| formula | space group | theory | remark | maximum zone-center phonon frequency (no LO-TO splitting) [cm⁻¹] |
|---|---|---|---|---|
| Fe2PtAl3 | P4/mmm | PET-OMat-S (machine-learned potential) | without LO-TO splitting | 354 |
| Hg7Se5Te2 | R3m | Stillinger-Weber (force field) | without LO-TO splitting | 212 |
| La2PtCuAl4 | Amm2 | r2SCAN | without LO-TO splitting | 361 |
| PtPd2Ni6 | C2/m | PET-OMat-S (machine-learned potential) | without LO-TO splitting | 250 |
| Pt3Pd7 | Amm2 | EAM (force field) | without LO-TO splitting | 208 |
| BaAgPO4 | I-4 | PBEsol | without LO-TO splitting | 978 |
| Ag2SiS3 | Cc | PET-OMat-S (machine-learned potential) | without LO-TO splitting | 548 |
| PbH3BrClF | Pnma | r2SCAN+D3(BJ) | without LO-TO splitting | 1928 |